Computed values

DFT (r2SCAN) gives O4SSr (Pnma, #62) a 3p-projected electron count per S site in the occupied bands of 1.2, an occupied S 3p band centre relative to the VBM of -5.91 eV, a 2p-projected electron count per O site in the occupied bands of 4.9 and an occupied O 2p band centre relative to the VBM of -2.62 eV.